{"formula": "monoclinic C12H8FeN2", "sg": "P2_1/m", "xc": "r²SCAN+rVV10 shifted to the HSE06 gap", "onset of direct absorption at 1 per μm [eV]": 4.43, "calculated onset above band gap [eV]": 0.05, "onset of direct absorption at 10 per μm [eV]": 4.72, "direct absorption at 589 nm [per μm]": 0.00, "efficiency of an ideal solar cell 0.5 μm thick by direct absorption [%]": 0.0}
{"formula": "tetragonal Pr2O2BrCl", "sg": "P4mm", "xc": "r2SCAN", "electron density of states mass [m_e]": 0.53, "effective density of conduction states at 300 K [per cm³]": 9.8e+18, "distance to the next conduction band [eV]": 0.31, "hole mass [m_e]": 1.8, "hole density of states mass [m_e]": 4.2, "effective density of valence states at 300 K [per cm³]": 2.2e+20}
{"formula": "Ti4In5Al2", "sg": "P2/m", "xc": "r2SCAN", "mean Bader basin volume (Ti) [Å³]": 13.2, "mean Bader basin volume (In) [Å³]": 24.3, "mean Bader basin volume (Al) [Å³]": 18.0}
{"formula": "rhombohedral ErLiSe2", "sg": "R-3m", "xc": "HSE06", "remark": "4f levels left out", "calculated least direct gap [eV]": 3.73}
{"formula": "BaCu4Sn2", "sg": "I4/mcm", "xc": "r2SCAN", "volume [Å³ per atom]": 19.4}
{"formula": "tetragonal FeNb4Si", "sg": "I422", "xc": "r2SCAN", "largest spin moment within a sphere [μB]": 1.90}
{"formula": "hexagonal Cu2IrMg3Y3", "sg": "P-62m", "xc": "r2SCAN", "permittivity at 633 nm (ε1)": -8.9, "permittivity at 633 nm (ε2)": 15}
{"formula": "monoclinic C7H4Ag2O6S", "sg": "C2/c", "xc": "r²SCAN+rVV10", "mean Bader basin volume (Ag) [Å³]": 18.8, "mean Bader basin volume (H) [Å³]": 4.3, "mean Bader basin volume (C) [Å³]": 9.2, "mean Bader basin volume (O) [Å³]": 14.2, "mean Bader basin volume (S) [Å³]": 5.1}